DFT results

According to r²SCAN+rVV10, one adsorbed Y atom on an Au(111) substrate has a shortest distance to an Au atom at the transition state of the lowest-barrier hop of 2.66 Å, a height above the topmost atom of the clean surface at the saddle point of the lowest-barrier hop of 1.94 Å, a Bader charge at the transition state of the lowest-barrier hop of 1.71 e and a size of the adatom's Hirshfeld spin moment at the activated state of the easiest hop of 0.00 μ_B.